First-principles data

GGA-PBE run on Li2MgC2O6 (R-3) (remark: doubtful) finished: average bond length from Li to its 6 closest atoms = 2.351 Å
GGA-PBEsol run on Na3LiAgCl3Br2 (Imm2) finished: average bond length from Li to its 6 closest atoms = 2.756 Å